Computed values

| Crystal | Method | Shortest bond from adsorbate Ir to surface Al [Å] | Shortest bond from adsorbate Ir to surface Ir [Å] | Shortest bond from adsorbate C to surface Ir [Å] | Longest Ir-C bond length within the adsorbate [Å] | Longest C-H bond length within the adsorbate [Å] | Longest C-C bond length within the adsorbate [Å] |
|---|---|---|---|---|---|---|---|
| Ir(CH2CHCH) adsorbed on Al/Ir-terminated IrAl(110) | rev-vdW-DF2 | 2.38 | 2.61 | 2.06 | 2.18 | 1.10 | 1.44 |